DFT results

[ωB97M-V/SMD//B3LYP-D4 with no outer waters] aqueous [SnCl(OH)3(H2O)2], distorted octahedral, singlet: IAO partial charge of Sn = 1.84 e, net charge on the Cl ligand from IAO population analysis = -0.52 e, mean IAO fragment charge per aquo ligand = 0.18 e, average IAO charge per hydroxide ligand = -0.56 e, highest IAO charge on any H atom = 0.443 e
[ωB97M-V/SMD//B3LYP-D4 with no outer waters] [Sn(C2H6O7P2)(H2O)3](aq), roughly square pyramidal, singlet, ligand bound by 2 phosphoryl O, protonated at alcohol O and phosphoryl O ×2; ligand, in any protonation state: 1-hydroxyethane-1,1-diphosphonate: IAO partial charge of Sn = 1.15 e, intrinsic atomic orbital charge on the 1-hydroxyethane-1,1-diphosphonate ligand = -1.35 e, mean IAO fragment charge per aquo ligand = 0.07 e, highest IAO charge on any H atom = 0.438 e
[ωB97M-V/SMD//B3LYP-D4 with no outer waters] aqueous [Sn(C3H2O4)(H2O)2], distorted seesaw, singlet, ligand bound by 2 carboxyl O; ligand, in any protonation state: malonate: IAO partial charge of Sn = 1.18 e, intrinsic atomic orbital charge on the malonate ligand = -1.44 e, mean IAO fragment charge per aquo ligand = 0.13 e, highest IAO charge on any H atom = 0.438 e
[ωB97M-V/SMD//B3LYP-D4 with no outer waters] [SnF(H2O)3]⁺ in aqueous solution, distorted seesaw, singlet: IAO partial charge of Sn = 1.26 e, net charge on the F ligand from IAO population analysis = -0.70 e, mean IAO fragment charge per aquo ligand = 0.15 e, highest IAO charge on any H atom = 0.439 e
[ωB97M-V/SMD//B3LYP-D4 with no outer waters] aqueous [Sn(SO4)(H2O)3], distorted seesaw, singlet, ligand bound by 1 sulfuryl O; ligand, in any protonation state: sulfate: IAO partial charge of Sn = 1.22 e, intrinsic atomic orbital (IAO) charge of the SO4 ligand = -1.52 e, mean IAO fragment charge per aquo ligand = 0.10 e, highest IAO charge on any H atom = 0.432 e
[ωB97M-V/SMD//B3LYP-D4 with no outer waters] aqueous [SnF2(OH)4]²⁻, octahedral, singlet: IAO partial charge of Sn = 1.97 e, IAO charge per coordinated F (avg.) = -0.72 e, average IAO charge per hydroxide ligand = -0.63 e, highest IAO charge on any H atom = 0.377 e
[ωB97M-V/SMD//B3LYP-D4 with no outer waters] aqueous [Sn(C3H4N2)(OH)(H2O)2]⁺, distorted seesaw, singlet, ligand bound by 1 ring N, protonated at ring N; ligand, in any protonation state: pyrazole: IAO partial charge of Sn = 1.11 e, intrinsic atomic orbital charge on the pyrazole ligand = 0.24 e, mean IAO fragment charge per aquo ligand = 0.12 e, intrinsic atomic orbital (IAO) charge of the hydroxo ligand = -0.58 e, highest IAO charge on any H atom = 0.427 e
[ωB97M-V/SMD//B3LYP-D4 with no outer waters] [SnCl3(OH)]²⁻ dianion in the aqueous phase, seesaw-shaped, spin multiplicity 1: IAO partial charge of Sn = 0.81 e, IAO charge per coordinated Cl (avg.) = -0.72 e, intrinsic atomic orbital (IAO) charge of the hydroxo ligand = -0.65 e, highest IAO charge on any H atom = 0.362 e
[ωB97M-V/SMD//B3LYP-D4 with no outer waters] [Sn(OH)(H2O)3]⁺ in aqueous solution, distorted seesaw, singlet: IAO partial charge of Sn = 1.18 e, intrinsic atomic orbital (IAO) charge of the hydroxo ligand = -0.60 e, mean IAO fragment charge per aquo ligand = 0.14 e, highest IAO charge on any H atom = 0.437 e
[ωB97M-V/SMD//B3LYP-D4 with no outer waters] [Sn(C2H3N3)(OH)(H2O)2]⁺ in aqueous solution, distorted seesaw, singlet, ligand bound by 1 ring N, protonated at ring N; ligand, in any protonation state: 1,2,4-triazole: IAO partial charge of Sn = 1.11 e, intrinsic atomic orbital charge on the 1,2,4-triazole ligand = 0.31 e, intrinsic atomic orbital (IAO) charge of the hydroxo ligand = -0.61 e, mean IAO fragment charge per aquo ligand = 0.10 e, highest IAO charge on any H atom = 0.430 e